First-principles data

[PET-OMat-S (machine-learned potential)] PdCo9 in Amm2, #38: formation enthalpy = 0.02 eV per atom
[MACE-MPA-0 (machine-learned potential)] Cd2PbS3 in Cc, #9, Cc-type ordering: formation enthalpy = -0.52 eV per atom
[rSCAN] AlTlTiAs2 in P-4m2, #115 (remark: doubtful: it includes the strain energy of another functional's geometry): formation enthalpy = -0.30 eV per atom
[PBEsol] TaZr2C2Si in P3m1: formation enthalpy = -0.83 eV per atom
[r2SCAN] NbP2 in C2/m, #12 (remark: doubtful: it includes the strain energy of another functional's geometry): formation enthalpy = -0.73 eV per atom
[SCAN] CuPt-type In0.5Al0.5P (remark: doubtful: it includes the strain energy of another functional's geometry): formation enthalpy = -0.53 eV per atom
[PBE] Fe4Sc3Ge2Si2 in Immm, #71: formation enthalpy = -0.61 eV per atom
[PBEsol] SnCuCe in P63mc, #186: formation enthalpy = -0.45 eV per atom
[rev-vdW-DF2] HgPbSe2 in P-6m2, #187: formation enthalpy = -0.10 eV per atom
[PET-OMat-S (machine-learned potential)] Au3Ag3In2 in P-6m2: formation enthalpy = -0.12 eV per atom
[PBE+U] NiZn3Ge2O8 in Pmc21: formation enthalpy = -1.82 eV per atom
[PET-OMat-S (machine-learned potential)] Pt2Ge in Pnma, #62: formation enthalpy = -0.35 eV per atom